hexagonal In1 N2 Zr3 (P6_3/mmc, No. 194), neutral N vacancy defect (Vac(N)), supercell size: 36 atoms, reference: pure elements by HSE (remark: doubtful: it includes the strain energy of another functional's geometry) → formation enthalpy 3.52 eV
trigonal Al5 Cu1 (P-3m1, No. 164), neutral O interstitial defect (O(i)), supercell size: 24 atoms, chemical potential limit: Cu-rich by GGA-PBEsol → formation enthalpy -3.61 eV
rhombohedral Pt1 Ru1 (R-3m, No. 166), neutral Pt vacancy defect (Vac(Pt)), supercell size: 32 atoms, chemical potential limit: Pt-rich by OFR2 (remark: doubtful: it includes the strain energy of another functional's geometry) → formation enthalpy 1.52 eV
In2GaSb3 (P21), neutral O interstitial, 24-atom cell, from the pure elements by r²SCAN → formation enthalpy -1.46 eV
triclinic Cd3 Pb3 S5 Se1 (P1, No. 1), neutral S vacancy defect (Vac(S)) (site 1 of 5), supercell size: 24 atoms, reference: pure elements by GGA-PBEsol → formation enthalpy 2.43 eV
Ba2ThCu2S5 (C2/m), neutral S vacancy (site 3 of 3), 30-atom cell, from the pure elements by SG4 (remark: doubtful: it includes the strain energy of another functional's geometry) → formation enthalpy 4.18 eV
In5Al3Sb8 (Cm), neutral Al interstitial, 48-atom cell, from the pure elements by DFT-LDA (remark: doubtful: it includes the strain energy of another functional's geometry) → formation enthalpy 1.58 eV
tetragonal Ge4 Si1 (I4_1/amd, No. 141), neutral Ge vacancy defect (Vac(Ge)) (next to 4 Ge), supercell size: 50 atoms, chemical potential limit: Si-rich by HSE (remark: doubtful: it includes the strain energy of another functional's geometry) → formation enthalpy 3.43 eV
monoclinic Pt1 S4 V1 (C2/m, No. 12), neutral S vacancy defect (Va(S)) (next to 2 Pt and 1 V), supercell size: 36 atoms, reference: pure elements by rVV10 → formation enthalpy 1.39 eV
hexagonal Ca1 H6 Lu1 Na1 (P-6, No. 174), neutral He interstitial defect (He(i)), supercell size: 27 atoms, reference: pure elements by HSE → formation enthalpy 0.76 eV
trigonal I6 V1 Zr1 (P-31m, No. 162), neutral Ar interstitial defect (Ar(i)), supercell size: 24 atoms, reference: pure elements by DFT-LDA (remark: not the ground state; doubtful: it includes the strain energy of another functional's geometry) → formation enthalpy 0.68 eV
TaIr5 (Cmmm), neutral Ir-on-Ta antisite, 36-atom cell, Ta-rich by N12 (remark: doubtful: it includes the strain energy of another functional's geometry) → formation enthalpy 3.49 eV
trigonal H1 Ni2 (P-3m1, No. 164), neutral H vacancy defect (Vac(H)), supercell size: 27 atoms, chemical potential limit: Ni-rich by r²SCAN → formation enthalpy 0.21 eV
tetragonal Au1 Ga4 La2 Pd3 (P-4m2, No. 115), neutral Ga vacancy defect (Vac(Ga)) (site 2 of 3), supercell size: 30 atoms, reference: pure elements by PET-OMat-S (machine-learned potential) → formation enthalpy 1.36 eV
monoclinic C2 N4 Nb3 Ti3 (Pm, No. 6), neutral N vacancy defect (Vac(N)) (next to 5 Nb and 1 Ti), supercell size: 24 atoms, reference: pure elements by BLYP (remark: doubtful: it includes the strain energy of another functional's geometry) → formation enthalpy 1.79 eV
Ti5TaC5 (P-1), neutral Ti vacancy (site 2 of 3), 33-atom cell, from the pure elements by HSE (remark: doubtful: it includes the strain energy of another functional's geometry) → formation enthalpy 7.40 eV
monoclinic Ba2 Ge1 Te5 (Cm, No. 8), neutral Ba vacancy defect (Vac(Ba)), supercell size: 32 atoms, reference: pure elements by GGA-PBEsol → formation enthalpy 4.64 eV
monoclinic Ba4 Ga2 O1 (P2_1/m, No. 11), neutral Ga vacancy defect (Vac(Ga)) (7-fold site), supercell size: 28 atoms, reference: pure elements by r²SCAN → formation enthalpy 1.40 eV
La2HfO5 (Cmcm), neutral H interstitial, 48-atom cell, from the pure elements by HSE (remark: doubtful: it includes the strain energy of another functional's geometry) → formation enthalpy 1.64 eV
In2NAs (Pmc21), neutral In vacancy (site 2 of 2), 32-atom cell, from the pure elements by GGA-PBEsol → formation enthalpy 2.92 eV
MgLa7 (Fm-3m), neutral Mg vacancy, 32-atom cell, Mg-rich by WC (remark: doubtful: it includes the strain energy of another functional's geometry) → formation enthalpy 2.10 eV
tetragonal Ag6 Ba1 P2 (P4/mmm, No. 123), neutral Ag vacancy defect (Vac(Ag)) (14-fold site), supercell size: 36 atoms, reference: pure elements by GGA-PBEsol → formation enthalpy 1.10 eV
trigonal S1 Se3 Tl2 Y2 (P3m1, No. 156), neutral S vacancy defect (Vac(S)), supercell size: 32 atoms, reference: pure elements by GGA-PBEsol → formation enthalpy 4.05 eV
rhombohedral Al4 As7 Ga1 In2 (R3m, No. 160), neutral interstitial Ga (Ga(i)), supercell size: 42 atoms, reference: pure elements by HSE (remark: doubtful: it includes the strain energy of another functional's geometry) → formation enthalpy 3.37 eV
Cs3K2AuAs2 (R-3m), neutral Au-on-As antisite, 32-atom cell, from the pure elements by PET-MAD-S 1.6 (machine-learned potential) → formation enthalpy 1.83 eV
InGa5P2As4 (Cm), neutral Ga-on-As antisite (site 2 of 4), 36-atom cell, from the pure elements by GGA-PBEsol → formation enthalpy 1.62 eV
Ti5Pt4Pd (P4/mmm), neutral Pd-on-Pt antisite (site 1 of 2), 40-atom cell, from the pure elements by r2SCAN+SOC (remark: doubtful: it includes the strain energy of another functional's geometry) → formation enthalpy 0.78 eV
Hf2 Te6 Ti1, neutral Ti antisite on the Te site (Ti(Te)) (next to 3 Hf) in a sheet, supercell size: 27 atoms, reference: pure elements by PET-MAD-S 1.6 (machine-learned potential) → formation enthalpy 3.78 eV
rhombohedral Ba2 Pt1 Si1 (R3m, No. 160), neutral Pt antisite on the Si site (Pt(Si)), supercell size: 28 atoms, reference: pure elements by PET-MAD-S 1.6 (machine-learned potential) → formation enthalpy -0.12 eV
hexagonal C2 Ge1 P1 Ti4 (P-6m2, No. 187), neutral C vacancy defect (Vac(C)), supercell size: 32 atoms, reference: pure elements by HSE (remark: doubtful: it includes the strain energy of another functional's geometry) → formation enthalpy 3.05 eV
rhombohedral Co4 Fe1 Ga3 (R-3m, No. 166), neutral Ga vacancy defect (Vac(Ga)) (8-fold site), supercell size: 32 atoms, reference: pure elements by GGA-PBEsol → formation enthalpy 2.37 eV
tetragonal Bi2 Ca1 Mg1 Rb2 (P-4m2, No. 115), neutral Ca antisite on the Mg site (Ca(Mg)), supercell size: 24 atoms, reference: pure elements by r²SCAN → formation enthalpy -0.69 eV